- LaCr2Ge2C (space group P4/mmm): r2SCAN (remark: doubtful: the cells may be in different spin or electronic states, so their differences needn't come from the stated change) highest zone-centre vibration of the computed cell 580.1 cm⁻¹
- BiSbTe2S (space group P2/m): r²SCAN+D4 (remark: doubtful: it includes the strain energy of another functional's geometry) energy of mixing from Bi2Te2S and Sb2Te2S in the R-3m structure 2.334 meV/atom
- 3R-NbSe2 (space group R3m), +1% equibiaxial strain in (0001), other strain components zero: r²SCAN+D3(BJ) density of states within about 0.2 eV of the Fermi level 0.957 states/eV per atom, mean Fermi velocity 2.255 10⁵ m/s, energy relative to the unstrained cell 2.964 meV/atom, mean in-plane stress, positive in tension 1.980 GPa
- HfZr2SSe5 (space group Cm): rev-vdW-DF2 (remark: doubtful) mean electron effective mass 0.47 electron masses
- Mn4Al3Si (space group P4/mmm), +2.25% equibiaxial strain in (001), other strain components zero: PBEsol+SOC density of states within about 0.2 eV of the Fermi level 0.840 states/eV per atom, largest spin moment on one atom 1.997 μB, largest orbital moment on one atom, in size 0.048 μB
- V2MoIr (space group P4/mmm): HSE12s calculated band gap 0.0 eV
- Sr6AlFeO2 (space group Fm-3m): MACE-MPA-0 (machine-learned potential) lowest optical phonon at the zone centre (negative if imaginary) -32.58 cm⁻¹
- RbZnGaBr6 (space group P312): PET-OMAD-S (machine-learned potential) bulk modulus 17 GPa
- NaTl3Br4 (space group Cmmm), uniaxial [010] strain of +3%, laterally clamped: PBEsol energy relative to the unstrained cell 3.799 meV/atom, uniaxial stress, positive in tension 1.130 GPa
- CsRbCd2P2 (space group P4mm), ε_biax = -0.8% in the (001) plane: PET-MAD-S 1.6+D3(BJ) (machine-learned potential) volume 28 Å³ per atom
- Rb3ClIBr (space group Imm2): r²SCAN+D3(BJ)-ATM highest zone-centre vibration of the computed cell 126.2 cm⁻¹, energy of mixing from Rb3ClBr2 and Rb3ClI2 in the Immm structure 5.703 meV/atom
- ZnSn5 (space group Cmmm): HSE06 formation energy 0.2 eV per atom
- GaAlNSb (space group Cc): vdW-DF volume 20 Å³ per atom
- Y2ScInN4 (space group P4/mmm), ε_biax = +3% in the (001) plane: optB86b-vdW volume 14 Å³ per atom
- Ag2Zn2AlGaSe6 (space group P1): r²SCAN50 calculated smallest direct gap 4.060 eV
- BaAgSiGe2 (space group I4mm): HSE06 calculated band gap 0.0 eV